1. Co₂Fe₃Mn₂, film with its surfaces parallel to the (110) planes, ≈11-Å-thick layer with the outermost Co substituted by Pt, indices in the ordered crystal's lattice basis: EV93 calculated bandgap energy 0.00 eV
2. Cs2K2Na4TeSe3 (Pm): HSE06 calculated bandgap energy 2.65 eV
3. LaNbOP(100) surface (P4/nmm, #129), 12.0 Å thick film: HISS calculated bandgap energy 0.00 eV
4. GeInTe₃(010) surface (P2₁/m, #11), 4.2 Å thick film: r²SCAN calculated bandgap energy 0.00 eV
5. NaLi3Ru4O8 (C2/m): r²SCAN calculated bandgap energy 0.00 eV
6. Cu₃Pd₃Pt(101̄1) surface (R3̄, #148), 11.0 Å thick film: HSE06 calculated bandgap energy 0.00 eV
7. Rb₂Te₅(110) surface (C2/m, #12), 6.7 Å thick film: evGW0@r²SCAN calculated bandgap energy 2.80 eV
8. InAl4P2As3 (Imm2), (100) surface, 6.0 Å film: MS2 calculated bandgap energy 0.24 eV